## Bi4SSe5 [Pm], freestanding sheet, 2-layer
r2SCAN+D3(BJ) results
remark: doubtful
E_vac − E_VBM: 5.7 eV

## Fe [I4/mmm], Pt_Fe, site fraction 1/32
DFT-PBE results
substitution energy: 0.0 eV